DFT results

Crystal	System	Method	Remark	Quadrupole coupling C_Q of ¹¹⁵In [MHz]
InGaZnO$_{4}$ in a low-density amorphous state at 5.53 g/cm³	In atom (bonded to 5 O and 1 H; to 6 O without the defect; 1.95 Å from the defect) at an O vacancy holding one H (charge +1; as H on metal; the missing O was bonded to 2 In and 1 Ga; nearest metals In at 2.1 Å, In at 2.2 Å, Ga at 2.9 Å, Zn at 3.8 Å and Zn at 4.1 Å)	HSE06 on r2SCAN geometries	such values missed their lab check, which had only other elements; a learned potential made the glass	250